{"formula": "amorphous SiO₂ with 4.1 Si-CH₃ per nm²", "case": "one impact of a neutral 35 eV Ar atom, θ_i = 0°, aim point 0.1 Å off the centre of the largest gap between the top atoms, impact parameters 1.83 Å to O (1.7 Å below the top) and 1.53 Å to O (2.5 Å below the top), T = 0 K, at the instant of maximum force on the projectile", "xc": "r2SCAN molecular dynamics", "remark": "one trajectory, not a mean; a learned potential made the glass", "force on the incident particle [eV/Å]": 33.7, "distance between the projectile and the nearest O atom [Å]": 1.64, "depth of the incident particle beneath the highest host atom (negative when above) [Å]": 2.53}
{"formula": "pristine ruthenium (0001) surface", "case": "one impact of a neutral 15 eV Ar atom, normal incidence, impact parameter 0.77 Å to a topmost Ru and 1.30 Å to a second Ru 2.0 Å below the top, T = 0 K, at maximum force on the projectile", "xc": "r2SCAN molecular dynamics", "remark": "one trajectory, not a mean", "force on the incident particle [eV/Å]": 35.4, "distance between the projectile and the nearest Ru atom [Å]": 1.66, "depth of the incident particle beneath the highest host atom (negative when above) [Å]": -1.37, "projectile's kinetic energy [eV]": 3.50}
{"formula": "single MoS₂ sheet", "case": "one impact of a neutral 25 eV Cl atom, 0° incidence along the surface normal, b = 1.44 Å and b = 1.89 Å for two top-layer S atoms, T_s = 0 K, when the projectile feels the largest force", "xc": "r2SCAN molecular dynamics", "remark": "one trajectory, not a mean", "force on the incident particle [eV/Å]": 21.7, "distance between the projectile and the nearest S atom [Å]": 1.60, "depth of the incident particle beneath the highest host atom (negative when above) [Å]": -0.63}